Simulation summary

Compound  Symmetry  Method  Plasma frequency ωp [eV]  rms electron group velocity at EF [×10⁵ m/s]  ρ0 × λ [×10⁻¹⁶ Ω m²]  Minimum plasma frequency [eV]  Plasma frequency along the direction where it is highest [eV]  Resistivity scaling figure of merit ρλ for the best axis [×10⁻¹⁶ Ω m²]
Cu4Si  No. 74  r2SCAN meta-GGA  6.61  8.50  10.2  6.08  7.06  8.96
Co2Se3S  No. 12  r²SCAN+rVV10  3.68  3.98  15.5  2.66  4.35  10.9
MnCuSb2  No. 38  r2SCAN meta-GGA  6.80  8.71  9.78  6.67  6.89  9.23
Ag12Zn2Ga5  No. 12  r2SCAN meta-GGA  5.92  8.98  13.4  5.69  6.23  12.9
MnCoNi14  No. 38  r2SCAN meta-GGA  5.54  3.49  8.24  5.08  5.80  7.08
La5Sc  No. 155  r2SCAN meta-GGA  1.64  1.84  35.6  1.46  1.72  32.7
LaCeGeSi  No. 38  r2SCAN meta-GGA  2.35  2.93  28.4  2.18  2.66  24.1
YAuAl  No. 62  r2SCAN meta-GGA  3.58  4.42  18.4  2.80  4.52  11.3
LaAg2ZnF8  P-1  r2SCAN meta-GGA  0.57  0.55  88.9  0.26  0.87  42.4
TaV4Mo5  No. 123  r2SCAN meta-GGA  7.38  7.01  6.79  6.84  7.64  6.33
La2NiSn3  No. 8  r2SCAN meta-GGA  1.67  2.65  50.3  1.42  1.94  39.7
InGa6  No. 125  r2SCAN meta-GGA  5.94  8.11  12.3  5.84  5.98  12.2
Ni3Cu2Ga2  No. 12  r2SCAN meta-GGA  5.71  5.48  8.61  4.85  6.39  6.93
SrZn4Sn3  P4/mmm  r2SCAN meta-GGA  4.25  7.35  21.5  3.32  4.65  18.8
YPd8Zn2  No. 12  r2SCAN meta-GGA  3.50  5.01  22.6  3.09  4.07  18.0
La5CoAu2N  No. 36  r2SCAN meta-GGA  1.63  2.09  43.1  1.24  1.80  35.9